[r²SCAN+rVV10 with HSE06 band edges] tetragonal TaAs (001)/monoclinic As₂Se₃ (010) Schottky contact (remark: this method failed a lab check: a barrier's change between two metals on one substrate): n-type SBH = 0.983 eV, p-type SBH = 0.981 eV